Computed values

[rVV10] Ge2RuNbO6 (R3): volume = 14 Å³ per atom
[vdW-DF-cx] Zn3SeTe2 (P3m1): mean electron effective mass = 0.09 electron masses
[rSCAN] Li2Ba2ZrSe3S2 (C2/m) (remark: doubtful: it includes the strain energy of another functional's geometry): formation energy = -1.9 eV per atom
[hybrid DFT (HSE06)] HfTaNbAu (F-43m): calculated band gap = 0.0 eV
[WC] NbNi2 (P6/mmm), under 12 GPa: calculated band gap = 0.0 eV
[WC] Mg3SnS4 (P4/mmm): density of states within about 0.2 eV of the Fermi level = 0.022 states/eV per atom
[PET-MAD-S 1.6 (machine-learned potential)] Sc2S2Se (Immm): bulk modulus = 56 GPa
[hybrid DFT (HSE06)] IrNiCuAl3 (P4mm): formation energy = -0.7 eV per atom
[rVV10] SnSTe (C2/m), +0.8% biaxial strain parallel to (100): lowest optical phonon at the zone centre (negative if imaginary) = 50.82 cm⁻¹
[hybrid DFT (HSE06)] Ta3MoAsP3 (Amm2): density of states within about 0.2 eV of the Fermi level = 0.321 states/eV per atom
[DFT-PBEsol] Ba3SrSn2Te6 (Cm): calculated band gap = 1.3 eV
[AM05] RhGaS (Pmn2_1), uniaxial strain ε = +1% along [010]: calculated band gap = 0.2 eV
[MACE-MPA-0+D3(BJ) (machine-learned potential)] Cu2MgIn2Se5 (Cm) (remark: without LO-TO splitting): highest zone-center phonon frequency = 299 cm⁻¹
[DFT (LDA)] B2 MgTl (Pm-3m): density of states within about 0.2 eV of the Fermi level = 0.360 states/eV per atom, mean Fermi velocity = 14.00 10⁵ m/s
[DFT (r2SCAN)] Y2O (Fddd): volume = 20 Å³ per atom
[DFT-PBEsol] K3Ta2BiO9 (P-3m1): bulk modulus = 168 GPa